Computed values

AuIn2SnBi (space group P3m1) by HSE06 (remark: doubtful: it includes the strain energy of another functional's geometry) → formation energy -0.02 eV/atom
V3Si2 (space group P4/mbm) by PET-MAD-S 1.6 (machine-learned potential) → formation energy -0.53 eV/atom
LaIrPtSi2 (space group P4/nmm) by PET-OMAD-S (machine-learned potential) → formation energy -1.14 eV/atom
Zr5Ru4Ni (space group P4/mmm) by PET-OMat-S (machine-learned potential) → formation energy -0.58 eV/atom
MgZrZn2 (space group P4/mmm) by LDA (remark: doubtful: it includes the strain energy of another functional's geometry) → formation energy -0.21 eV/atom
ZrIrAlGa (space group Cmc21) by GGA-PBEsol → formation energy -0.75 eV/atom
RuRh7Pt4 (space group P-3m1) by GGA-PBEsol → formation energy 0.00 eV/atom
Ge2Bi3SbSe8 (space group Pm) by r2SCAN+rVV10 → formation energy -0.31 eV/atom
Ba2SrLu4O9 (space group R3) by GGA-PBEsol → formation energy -3.31 eV/atom
6H-perovskite NaBa3Ru2O9 by LDA (remark: not the ground state; doubtful: it includes the strain energy of another functional's geometry) → formation energy -2.32 eV/atom
Hf2Zn2Ga (space group Cmmm) by r²SCAN → formation energy -0.34 eV/atom
MgCu2SiSe3Te (space group Cm) by GGA-PBEsol → formation energy -0.44 eV/atom
ordered Sr0.5Ca1.5AuO2Cl (space group Pm) by HSE06 → formation energy -2.18 eV/atom
ordered ZrSi0.5Ge0.5O4 (space group I-4m2) by HSE06 → formation energy -3.02 eV/atom
Ni3Ag6Sb2 (space group C2/m) by AM05 (remark: doubtful: it includes the strain energy of another functional's geometry) → formation energy 0.11 eV/atom
Ba3Au3In6SiGe2 (space group Fmm2) by r²SCAN → formation energy -0.58 eV/atom
ordered Mg0.8Zn0.2S0.2Se0.8 (space group P1) by PBEsol+D3(BJ) (remark: doubtful: it includes the strain energy of another functional's geometry) → formation energy -1.11 eV/atom
Fe2Pt3Ni (space group P4/mmm) by GGA-PBEsol → formation energy -0.17 eV/atom
Pb2HgF6 (space group Immm) by HSE06 → formation energy -2.10 eV/atom
SrCa2V2O8 (space group C2/m) by GGA-PBEsol → formation energy -2.86 eV/atom
Sr4CdInSnSi (space group Cm) by GGA-PBEsol → formation energy -0.46 eV/atom
KS (space group P-62m) by PBEsol+D3 (remark: doubtful: it includes the strain energy of another functional's geometry) → formation energy -1.06 eV/atom [experiment: formation enthalpy -432.2 kJ/mol for K2S2 (298 K)]
Zr6IrCu5 (space group Cmmm) by HSE06 (remark: doubtful: it includes the strain energy of another functional's geometry) → formation energy -0.26 eV/atom
CaLa2Pd (space group Pnma) by PET-OMAD-S (machine-learned potential) → formation energy -0.43 eV/atom
MgSc2Pd4Sn (space group R-3m) by PET-MAD-S 1.6 (machine-learned potential) → formation energy -0.87 eV/atom
TiIrGa5 (space group P4/mmm) by rev-vdW-DF2 (remark: doubtful: it includes the strain energy of another functional's geometry) → formation energy -0.32 eV/atom
Ta6WCo5 (space group Immm) by MACE-MPA-0 (machine-learned potential) (remark: not the ground state) → formation energy -0.09 eV/atom
Sb4S2SeTe3 (space group Cm), sheet, 1 layer by r2SCAN+D3(BJ) → formation energy -0.13 eV/atom
Sc3Ir2Cu (space group P4/mmm) by HSE06 (remark: doubtful: it includes the strain energy of another functional's geometry) → formation energy -0.93 eV/atom
Pb2Sn2Se3Te (space group Amm2) by r2SCAN+rVV10+SOC → formation energy -0.45 eV/atom
Sc2Co3Cu3Au (space group Cm) by BEEF-vdW (remark: doubtful: it includes the strain energy of another functional's geometry) → formation energy -0.27 eV/atom
trogtalite (CoSe2) by SCAN (remark: doubtful: it includes the strain energy of another functional's geometry) → formation energy -0.26 eV/atom [experiment: formation enthalpy -105.5 kJ/mol (298.15 K, selected mean of calorimetric and electrochemical cell values)]